Computed values

monoclinic NbBiO5 (Cc) by HSE06 → computed bandgap energy 2.21 eV
triclinic Sn3Be2Se3S3Cl4 (P-1) by r2SCAN → crystal density 3.13 g cm⁻³, formation energy with respect to competing phases 25 meV/atom, cohesive energy per atom 3.49 eV/atom
orthorhombic ScB2C2 (Pbam) by r2SCAN → net spin moment 0.00 μB/atom
triclinic Hg8Mg2SeS9 (P1) by r2SCAN+rVV10 → crystal density 7.54 g cm⁻³, formation energy with respect to competing phases 85 meV/atom, cohesive energy per atom 2.45 eV/atom
Li2PbGeS4 (I-42m) by r2SCAN → bulk modulus B 41 GPa
MgTe (F-43m) by r2SCAN+rVV10 → crystal density 3.78 g cm⁻³, cohesive energy per atom 3.19 eV/atom; vs measured: MgTe (phase not stated): cohesive energy = 132 kcal/mol (four-coordinate structure); MgTe (wurtzite, P63mc): density = 3.86 g/cm³ (calculated (X-ray) density)
Sr2ZnSi (P21/m) by r2SCAN → bulk modulus B 35 GPa
tetragonal Ac5RaSb2Te4 (P4/mmm) by r2SCAN+rVV10 → elastic shear modulus 26 GPa, Young modulus 66 GPa
rhombohedral Ru3Ti4 (R-3) by r2SCAN → mean formation energy of a set of vacancies 1.49 eV
tetragonal ThRaSbS(001) surface (P4/nmm) by r2SCAN+rVV10 → vacuum work function 1.91 eV
GeB2O4 (Ama2) by r2SCAN → bulk modulus B 152 GPa
orthorhombic SnTi2Sr4O10 (Cmce) by HSE06 → average volume per atom 12.9 Å³ per atom